First-principles data

rubidium indium phosphide (RbInP) (C2/m, no. 12), (010) slab, slab thickness = 4.2 Å; optPBE-vdW; E_vac − E_VBM 2.20 eV
SrGe2I6 (C2/m), sheet, 2 layers; HSE06; E_vac − E_VBM 6.57 eV